| Crystal | System | Method | Remark | Result |
|---|---|---|---|---|
| polar o-Hf₀.₅Zr₀.₅O₂ with 9.38% of the cations replaced by Ca and 4.69% of the O sites left vacant as compensation | stress-free, Zr₁₅Hf₁₄Ca₃O₆₁ SQS supercell, one configuration | r2SCAN+rVV10 | a more distorted form of the stress-free polar phase is lower | mass density ρ 7.554 g/cm³; effective polar phonon frequency 257 cm-1 |
| tin-doped HfO₂, monoclinic P21/c polymorph, 6.25% cation-site doping | stress-free, Hf₃₀Sn₂O₆₄ SQS supercell, one configuration | PBEsol | - | orientationally averaged static dielectric constant, clamped cell 18.1; minimum principal value of the static relative permittivity tensor at fixed strain 14.9; middle eigenvalue of the static dielectric tensor at fixed strain 18.7; largest principal low-frequency dielectric constant, clamped (fixed strain) 20.7 |